Simulation summary

We ran WC on FeNi (Pm-3m) (remark: doubtful: it includes the strain energy of another functional's geometry) and found that its ΔH_mix from the Im-3m end members Fe and Ni is 53.34 meV/atom.